First-principles data

When C₁₄H₈N₂O₆U (space group P-1, triclinic) is calculated with r2SCAN+rVV10 shifted to the HSE06 gap, the RI (long-wavelength limit) is 1.94, the high-frequency dielectric constant is 3.76, the index of refraction n for 589 nm light is 2.05, the Δn (long-wavelength limit) is 0.680, the Δn at 589 nm is 0.882 and the direct absorption edge (α = 1 μm⁻¹) is 2.82 eV.
When SrCaCu2Sb2 (space group P-3m1) is calculated with r2SCAN, the reflectance at 450 nm is 52 %, the reflectance at 550 nm is 54 %, the reflectance at 633 nm is 50 % and the reflectance at 650 nm is 49 %.
We ran r2SCAN on RbTl₂Cu₂F₇ (space group I4/mmm, tetragonal) and found that its shortest Cu–F distance is 1.90 Å, its shortest Tl–F distance is 2.85 Å and its shortest Rb–F distance is 2.87 Å.
When CsLiUTe₃ (space group Cmcm, orthorhombic) is calculated with r2SCAN+rVV10, the energy above the convex hull is 0.0 meV/atom, the E_coh per atom is 3.86 eV/atom, the density ρ is 5.84 g/cm^3 and the formation enthalpy with spin-orbit coupling is -1.207 eV/atom.